At the HSE level, ordered PbSe₀.₈Te₀.₂ (space group R3̄m) (-1% biaxial strain in the (0001) plane) shows a lowest optical phonon at the zone centre (negative if imaginary) of 22.54 cm⁻¹.

According to PET-OMat-S (machine-learned potential), Ta₄Pt (space group R3̄m) has an elastic constant C44 of 58.12 GPa, a Poisson's ratio (Hill average) of 0.373, a longitudinal speed of sound in a polycrystal of 4.070 km/s, a transverse speed of sound in a polycrystal of 1.830 km/s and an elastic Debye temperature of 236.3 K.